Computed values

r2SCAN+rVV10//rev-vdW-DF2 predicts that the reaction Ru(dmpd)2* + O* → Ru(dmpd)* + CH3C(CH2)CHC(CH3)CH2O* on Ru(0001) (dmpd: 2,4-dimethylpentadienyl) (remark: this method puts whole depositions too far uphill) has a surface reaction energy ΔE, each adsorbate in its own cell of -2.49 eV. HSE06 hybrid DFT gives the F_O defect in a-In-Ga-Zn-O with a cation ratio of In:Ga:Zn = 4:1:1 (O site originally coordinated by two Ga at 1.85 and 1.87 Å and one In at 2.13 Å) (remark: a learned potential made the glass; not checked against measurements; one site in one model; in a larger cell the conduction band may take its electrons; includes a lasting rearrangement of the glass) a transition level (+/-) below Ec of -1.71 eV. scalar-relativistic r2SCAN predicts that a pair of neutral Ca and Cd atoms in vacuum (collision: head-on, energy: CM frame, electronic state: lowest found) (remark: not checked against measurements) has a minimum interatomic separation R_min in a collision at 1000 eV of 0.596 Å and a minimum interatomic separation R_min in a collision at 3000 eV of 0.4057 Å. r2SCAN+rVV10 gives polar orthorhombic (Pca21) ZrO2 with Y on 12.5% of the cation sites and W on 6.25% of the cation sites (stress-free, one quasi-random Zr26Y4W2O64 cell) an average Bader charge of Y of 2.25 e, an average Bader charge of Zr of 2.69 e, an average Bader charge of W of 3.12 e and an average Bader charge of O of -1.33 e. scalar-relativistic r2SCAN gives a pair of neutral Sn and Pb atoms in vacuum (lowest-lying state found, taken as positive with the positive pole at Pb) a μ(R = 0.9 Å) of 0.60 D, a μ(R = 1 Å) of -1.41 D, a μ(R = 1.1 Å) of -0.44 D, a μ(R = 1.2 Å) of -0.02 D, a μ(R = 1.3 Å) of 0.16 D and a μ(R = 1.4 Å) of 0.23 D. DD-PBE0 gives F on O's site in amorphous In-Ga oxide (In:Ga = 3:1) (at an O site originally bonded to In at 2.15 Å, In at 2.16 Å, In at 2.17 Å, In at 2.21 Å) (remark: a learned potential made the glass; not checked against measurements; one site in one model) a transition level (+/-) below Ec of -0.45 eV. r2SCAN+rVV10 gives gadolinium-doped wurtzite Al0.75Sc0.25N (2.08% of cation sites) (zero external stress, random alloy modelled by one Al35Sc12GdN48 SQS, no domain walls) (remark: not checked against measurements) a C11 of 322 GPa, a C12 of 147 GPa, a C13 of 129 GPa, a C33 of 248 GPa and a C44 of 101 GPa. scalar-relativistic r2SCAN gives a pair of neutral In and I atoms in vacuum (lowest-energy electronic state found) a gap from the lowest to the next electron configuration found with the atoms 0.6 Å apart of 0.17 eV, a gap from the lowest to the next electron configuration found with the atoms 0.7 Å apart of 0.70 eV and a gap from the lowest to the next electron configuration found with the atoms 0.9 Å apart of 0.52 eV. detailed balance with unit sticking on r2SCAN+rVV10//rev-vdW-DF2 gives AlH(CH3)2 adsorbed on Al/Rh-terminated RhAl(110) (remark: the same calculation in rev-vdW-DF2 missed its lab check on binding energies; a bond is so stretched that an adsorbate may be little more than its pieces) a common logarithm of the desorption rate coefficient k_des in s⁻¹ at 200 °C of -11.4, a common logarithm of the desorption rate coefficient k_des in s⁻¹ at 300 °C of -6.5 and a common logarithm of the desorption rate coefficient k_des in s⁻¹ at 400 °C of -3.1. HSE06 hybrid DFT gives a tin-on-germanium substitution (SnGe) in quartz-type germanium(IV) oxide a dNN(Sn–O) at q = +1 of 1.89 Å, a Sn off-site displacement, q = +1 of 0.37 Å, a dNN(Sn–O) at q = 0 of 1.92 Å and a Sn off-site displacement, q = 0 of 0.06 Å. PBEsol on r2SCAN+rVV10 geometries gives substitutional N_O defect at the (100) 180° domain wall of Pca2_1 Hf0.5Zr0.5O2 (wall propagation with each O staying in its own cation tetrahedron, tetragonal mode unflipped, zero polar-layer shift, (001)-layered cations, defect charge -1, 3-fold O site at (0.25, 0.75, 0.25) of the nonpolar prototype cell, areal defect density 1/(51 Å²)) (remark: not checked against measurements; depends on the cell's width) a total barrier to moving the same area of domain wall with no defect present of 0.294 eV. transition-state theory on RPBE//r2SCAN+rVV10 predicts that the reaction O-H* + SiH2I2 → O-SiH2I* + HI (first ligand exchange) on amorphous SiO2 with 4.1 OH/nm² (surface cell area 1.45 nm²) (remark: r2SCAN+rVV10 missed its lab check on barriers; one patch of a glass that a learned potential made) has a decadic logarithm of the rate per available site in 1/s, from the gas phase over the barrier, at 1 Torr and 100 °C of -14.2, a decadic logarithm of the rate per available site in 1/s, from the gas phase over the barrier, at 1 Torr and 200 °C of -11.3, a decadic logarithm of the rate per available site in 1/s, from the gas phase over the barrier, at 1 Torr and 300 °C of -9.3 and a decadic logarithm of the rate per available site in 1/s, from the gas phase over the barrier, at 1 Torr and 400 °C of -8.0. ωB97X-D3(BJ) gives gaseous Ni(MeCp)2 (name: bis(methylcyclopentadienyl)nickel) a minimum center–ligand bond length r(Ni–C) of 2.184 Å, a longest centre–ligand distance r_max(Ni–C) of 2.197 Å and a MeCp-Ni-MeCp angle of 177 degrees. r2SCAN with HSE06 band edges predicts that a magnesium-on-calcium substitution (MgCa) in fluorite calcium difluoride (under the most favourable growth conditions for the dopant, Δμ_Mg = 0 eV and Δμ_Ca = -1.2 eV relative to the elemental phases) (remark: not checked against measurements) has a defect formation energy at the valence band maximum (q = 0) of 0.93 eV, a defect formation energy at the valence band maximum (q = -1) of 10.67 eV, a defect formation energy at the valence band maximum (q = -2) of 19.39 eV and a defect formation energy with EF halfway between the VBM and CBM of 0.93 eV. ωB97M-V//ωB97X-D3(BJ) predicts that the reactant complex (RC) of the oxidative addition RhCl(CO)2(g) + Si2H6(g) → Rh(SiH3)2Cl(CO)2(g) (singlet state) (remark: not checked against measurements) has an enthalpy relative to the separated reactants at 298 K of -91.9 kJ mol⁻¹. PBE0-D3(BJ)/SMD//B3LYP-D4 predicts that the aqueous reaction H2O2 + Si(OH)(GeH3)(SiH3)2 → H2O + Si(OH)(GeH3)(SiH3)(OSiH3) (undissociated molecules at 1 mol/L in pure water, no explicit solvent) (remark: checked against only a few measurements) has a ΔG_rxn at 25 °C of -490.8 kJ mol⁻¹.